DFT results

- zinc-blende Sn0.5Si0.5: GFN1-xTB (tight binding) mixing energy relative to Si and Sn in the Fd-3m structure 230.1 meV atom⁻¹